DFT results

Task: estimate the SCAN+rVV10 result for Au$_{2}$InPd$_{7}$Sn$_{2}$ (space group Cm, monoclinic) (on the lattice of Au2AgPd7Sn2).
Answer: DOS near E$_{F}$ (about ±0.4 eV) 0.414 states/eV per atom